First-principles data

We ran MS-B86bl on AlCuTa2 (space group #139) and found that its density of states within about 0.2 eV of the Fermi energy is 0.445 states/eV per atom and its mean Fermi velocity ⟨v_F⟩ is 5.427 10⁵ m/s. We ran HSE06 on Rh2Pd (space group #71) (remark: doubtful: it includes the strain energy of another functional's geometry) and found that its E_form is 0.10 eV per atom. We ran HSE06 on InY5N6 (space group #10) (ε_biax = +2.4% in the (010) plane, all other strains zero) and found that its min. optical phonon freq. at Γ (imag. as negative) is 58.75 cm^-1. When RhAg2CsF6 (space group #148) (-0.8% [11-20] uniaxial strain) is calculated with rev-vdW-DF2, the volume per atom is 17.9 Å³ per atom. We ran PBEsol on AuTa3 (space group #65) and found that its bulk modulus is 211 GPa. We ran PBEsol on TiRh4Zn2Al (space group P4/mmm) and found that its volume per atom is 13.3 Å³ per atom. When Ga9Mo2Ti (space group #69) is calculated with r2SCAN, the calculated band gap is 0.00 eV. When Li2RbCsI4 (space group #44) (under biaxial strain of -2% in the (100) plane) is calculated with DSH, the calculated band gap is 6.17 eV. We ran PBEsol on RuNbZrN3 (space group #182) and found that its E_form is -0.80 eV per atom. We ran r2SCAN on Hf3Te2 (space group I4/mmm) (remark: doubtful: it includes the strain energy of another functional's geometry) and found that its E_form is -0.69 eV per atom. When Al2In4AsP5 (space group #156) is calculated with HSE06, the E_form is -0.43 eV per atom. When zinc-blende SiGe (space group #216) (under biaxial strain of +2.4% in the (110) plane) is calculated with TPSSh, the calculated min. direct gap is 1.995 eV, the strain energy is 6.295 meV atom⁻¹ and the average in-plane stress (tensile positive) is 4.530 GPa.